Calculated properties

Calculations on Hg<sub>3</sub>SnS<sub>2</sub>Te<sub>2</sub> (space group P4/mmm) with PBEsol yield an energy of formation of -0.1 eV/atom.

Calculations on ordered Sn$_{0.5}$Si$_{0.5}$Sb (space group P4/mmm, no. 123) with MACE-MPA-0 (machine-learned potential) yield an energy of formation of 0.3 eV/atom.

With PBE, we obtain for a sheet of SnO an electron affinity of 2.3 eV.

Calculations on ScZnAlO<sub>4</sub> (space group R3m) with PBEsol yield a lattice constant a of 3.214 Å, a lattice constant c of 25.23 Å, a density of 4.444 g/cm³, a mean distance to the nearest neighbour of 1.924 Å, a shortest distance from O to its first shell of neighbours of 1.856 Å and a longest distance from O to its first shell of neighbours of 2.124 Å.

Calculations on a free-standing 2D crystal of indium monoselenide (InSe) with optB88-vdW yield a lowest optical phonon at the zone centre (negative if imaginary) of 36.94 cm⁻¹.

With PBEsol, we obtain for Sn<sub>3</sub>C<sub>2</sub>Ge (space group P3m1) a volume of 19 Å³/atom.

With PBEsol, we obtain for a free-standing 2D crystal of yttrium(III) chloride (YCl<sub>3</sub>) a mean in-plane Young's modulus of the sheet of 10.39 N/m.

Calculations on Ti<sub>2</sub>VCN<sub>2</sub> (space group P-3m1) with PET-OMat-S (machine-learned potential) yield a volume of 9 Å³/atom.

Calculations on CaVS<sub>3</sub> (space group P4mm) (magnetic moments reversed on every other (001) plane) with PBE yield a net moment of 0.0 μB/atom.

With HSE06@PBE, we obtain for Au<sub>3</sub>TaS<sub>2</sub>Te<sub>2</sub> (space group Cmm2) (-2.4% (010) biaxial strain, out-of-plane dimension fixed) a calculated band gap of 1.4 eV.

Calculations on InNiPdSn (space group P3m1) with revPBE yield an energy of formation of 0.1 eV/atom.

Calculations on Ga4NPAs2 (space group P-42m) with GFN1-xTB (tight binding) yield a volume of 21 Å³/atom.